Simulation summary

HSE06 hybrid DFT gives KAlO2 in Pna21 (temperature: 300) a phonon thermal conductivity along c at room temperature from Boltzmann transport calculations with the HSE06 hybrid functional of 2.60 W/m·K.
r2SCAN+rVV10 predicts that TeSe2 in C2/m, #12 has a modulus of rigidity of 17 GPa and a Young modulus of 42 GPa.
r2SCAN meta-GGA predicts that Cs4RbSiBiAs2(10-1) in P2_1/m, #11 has a surface formation energy of 0.1 J m⁻².
r2SCANh predicts that Ti4Hg3CaO12 in R3, #146 has a magnetic moment of 0.0 μ_B/atom.
r2SCAN+U predicts that iron(IV) fluoride in C2/c, #15 has a V/N of 12 Å³/atom.
r2SCAN, from the optical spectrum predicts that Ba2C6N in P-3m1 has a plasma frequency of the Drude term of 4.00 eV.
r2SCAN meta-GGA predicts that caesium metagermanate in P6_3, #173 has a crystallographic density D_x of 4.22 g/cm3 and a cohesive energy of 4.17 eV atom⁻¹.
HSE06, of the electrons alone, at long wavelengths predicts that MoTiZnO6 in R3, #146 has a refractive index of 2.124 and a birefringence Δn of 0.367.
r2SCAN meta-GGA predicts that γ-TiCu in P4/nmm has an α_V/3 at room temperature (r2SCAN, full QHA) of 10.6 ×10⁻⁶ K⁻¹, a proportion of the positive part of the thermal expansion coefficient α at room temperature cancelled by phonons with Grüneisen parameter γ < 0, from the r2SCAN functional of 0.00 % and a per-kelvin thermal expansion mismatch stress on a silicon wafer (using the r2SCAN expansivity) of 1.87 MPa/K.
r2SCAN meta-GGA predicts that AlAuLi2As2(310) in Pna2_1, #33 has a surface formation energy of 0.6 J m⁻².
r2SCAN meta-GGA gives SnBrF in P2_1/c, #14 a heat of formation of -1.6 eV atom⁻¹.
r2SCAN meta-GGA gives Ga3MgGeN5 in C222_1, #20 a crystallographic density D_x of 5.44 g/cm3, an E_hull (compound itself excluded from the hull) of 27 meV/atom and a cohesive energy of 4.46 eV atom⁻¹.